1. La5Ge3N (P63/mcm), (11-21) slab: r²SCAN surface energy 0.97 J/m2
2. Ca5Sm2Rh (C2/m), (40-1) slab: GGA-PBEsol E_vac − E_F 2.90 eV
3. Pt3Ga7 (Im-3m): r²SCAN B_0 129 GPa
4. Sc4RhPt3 (Im-3m): r²SCAN atomic volume 17.4 Å³/atom
5. HoSc2Fe9 (R-3m): r²SCAN (remark: 4f moments left out) magnetic moment per atom 1.57 Bohr magnetons per atom
6. Mg2CdZnS4 (I-42m): r²SCAN heat of formation -1.27 eV/atom
7. Tl4HgZn5Te8 (C2): r²SCAN modulus of elasticity in shear 17 GPa, Young's modulus (Y) 43 GPa
8. NaCuO2 (C2/m), temperature: 300: Boltzmann equation in PET-MAD, on a structure that the potential relaxed and DFT didn't Tr(κ_L)/3 at 300 K (BTE, ML interatomic potential) 16.83 W m-1 K-1, largest principal value of the lattice thermal conductivity tensor at 300 K (machine learning interatomic potential, phonon BTE) 35.06 W m-1 K-1, smallest principal value of the MLIP-based BTE lattice thermal conductivity tensor at 300 K 5.72 W m-1 K-1, κ_L,max/κ_L,min at 300 K (MLIP, BTE) 6.13, mean phonon thermal conductivity κ_ph at 300 K for isotopically pure material (Boltzmann transport, machine-learned force field) 16.96 W m-1 K-1, average phonon linewidth-to-frequency ratio at 300 K from the Boltzmann transport equation with a machine-learned interatomic potential 2.06 %